At the LAK level, simple cubic bismuth shows an electronic DOS in a window of about ±0.2 eV centered on the Fermi energy of 0.594 states/eV per atom and a mean Fermi speed of 16.33 10⁵ m/s. At the LAK level, Ge2SbGaTe5 [P3m1] shows an electronic DOS in a window of about ±0.2 eV centered on the Fermi energy of 0.254 states/eV per atom. At the LDA level, Mg2CeLa [Fm-3m] shows an electronic DOS in a window of about ±0.2 eV centered on the Fermi energy of 3.447 states/eV per atom, a mean Fermi speed of 0.936 10⁵ m/s, a spin polarization near the Fermi level of 66.25 % and a max. atomic spin moment m_s of 0.771 μB. At the LDA level, ZrNbO4 [P-4m2] shows an electronic DOS in a window of about ±0.2 eV centered on the Fermi energy of 0.629 states/eV per atom. According to PBEsol, an atomically thin sheet of VSnSe4 (uniaxially strained in-plane by -1%, normal to a shortest lattice vector) has an electronic DOS in a window of about ±0.2 eV centered on the Fermi energy of 0.452 states/eV per atom, a strain energy of 0.834 meV per atom and a uniaxial membrane stress (negative in compression) of -0.659 N/m. As measured, unstrained FeNi3 (Pm-3m) has an ordered moment of 3 μB (for Fe, ordered alloy, approximate value, neutron scattering). At the PBEsol level, L12 FeNi3 (biaxial ε_∥ = -1%, (001) plane) shows an electronic DOS in a window of about ±0.2 eV centered on the Fermi energy of 0.755 states/eV per atom, a spin polarization near the Fermi level of -59.00 %, a max. atomic spin moment m_s of 2.818 μB, a strain energy of 2.062 meV per atom and a mean biaxial stress (tension positive) of -3.146 GPa. According to r2SCAN, a sheet of TaSSe (on the lattice of MoSSe) has an electronic DOS in a window of about ±0.2 eV centered on the Fermi energy of 0.770 states/eV per atom. At the LAK level, LuTiNbAl [Pmm2] (constrained to the LuHfNbAl lattice) shows an electronic DOS in a window of about ±0.2 eV centered on the Fermi energy of 1.057 states/eV per atom and a mean Fermi speed of 2.357 10⁵ m/s. At the PBEsol level, Ni3Sn2Bi2 [C2/m] (biaxial ε_∥ = +1.5%, (001) plane) shows an electronic DOS in a window of about ±0.2 eV centered on the Fermi energy of 0.469 states/eV per atom, a strain energy of 3.590 meV per atom and a mean biaxial stress (tension positive) of 2.043 GPa. At the PBE level, Ag5PdSn2 [Pmm2] shows an electronic DOS in a window of about ±0.2 eV centered on the Fermi energy of 0.291 states/eV per atom. At the PBEsol level, MnFePtNi5 [Immm] (uniaxially strained by +2% along [001]) shows an electronic DOS in a window of about ±0.2 eV centered on the Fermi energy of 0.792 states/eV per atom, a spin polarization near the Fermi level of -32.84 %, a max. atomic spin moment m_s of 3.247 μB, a strain energy of 2.573 meV per atom and a uniaxial normal stress (compression negative) of 3.833 GPa. At the PBE level, phi-AgIn2 [I4/mcm] shows an electronic DOS in a window of about ±0.2 eV centered on the Fermi energy of 0.423 states/eV per atom. According to LAK, IrCo2Si6 [P-3m1] has an electronic DOS in a window of about ±0.2 eV centered on the Fermi energy of 0.285 states/eV per atom. At the PBE+D3(BJ) level, BiVS4 [P-6m2] (uniaxially strained by +0.8% along [11-20]) shows an electronic DOS in a window of about ±0.2 eV centered on the Fermi energy of 0.689 states/eV per atom, a spin polarization near the Fermi level of -19.63 %, a max. atomic spin moment m_s of 0.850 μB, a strain energy of 0.400 meV per atom and a uniaxial normal stress (compression negative) of 0.664 GPa. At the LDA level, an atomically thin sheet of Pt2STe (uniaxial strain ε_xx = -0.5%, x ∥ shortest lattice vector) shows an electronic DOS in a window of about ±0.2 eV centered on the Fermi energy of 0.551 states/eV per atom, a strain energy of 0.115 meV per atom and a uniaxial membrane stress (negative in compression) of -0.233 N/m. At the r2SCAN level, HfVW2Si4 [Pmm2] shows an electronic DOS in a window of about ±0.2 eV centered on the Fermi energy of 0.509 states/eV per atom. At the PBEsol level, TiNbN2 [P-6m2] (+3% [0001] uniaxial strain, lateral dimensions fixed) shows an electronic DOS in a window of about ±0.2 eV centered on the Fermi energy of 0.439 states/eV per atom, a mean Fermi speed of 3.629 10⁵ m/s, a strain energy of 17.26 meV per atom and a uniaxial normal stress (compression negative) of 18.52 GPa. According to WC, an atomically thin sheet of TaMoS4 (in-plane strain: -0.8%, biaxial) has an electronic DOS in a window of about ±0.2 eV centered on the Fermi energy of 0.452 states/eV per atom. As measured, ZrCo2 (Fd-3m) has a C11 of 233 GPa. At the PBEsol level, ZrCo2 [Fd-3m] shows an electronic DOS in a window of about ±0.2 eV centered on the Fermi energy of 1.234 states/eV per atom, a G_VRH of 100.3 GPa, a Hill Young's modulus E_H of 259.2 GPa, a C11 of 315.8 GPa, a C12 of 154.5 GPa and a C44 of 116.0 GPa. According to LDA, GeSSe [P3m1] (-1% uniaxial strain along [11-20]) has an electronic DOS in a window of about ±0.2 eV centered on the Fermi energy of 0.209 states/eV per atom, a strain energy of 0.658 meV per atom and a uniaxial normal stress (compression negative) of -1.096 GPa. At the PBE level, GeSi4C [P3m1] shows an electronic DOS in a window of about ±0.2 eV centered on the Fermi energy of 0.049 states/eV per atom. At the PBE level, Ge2Pb3C3Sn2 [P3m1] shows an electronic DOS in a window of about ±0.2 eV centered on the Fermi energy of 0.467 states/eV per atom. According to LDA, TiSn2Se6 [R-3] (biaxial ε_∥ = -0.5%, (0001) plane) has an electronic DOS in a window of about ±0.2 eV centered on the Fermi energy of 0.482 states/eV per atom, a strain energy of 0.372 meV per atom and a mean biaxial stress (tension positive) of -0.492 GPa. According to PBEsol, AuScZn2 [Fm-3m] has an electronic DOS in a window of about ±0.2 eV centered on the Fermi energy of 0.326 states/eV per atom and a mean Fermi speed of 6.502 10⁵ m/s.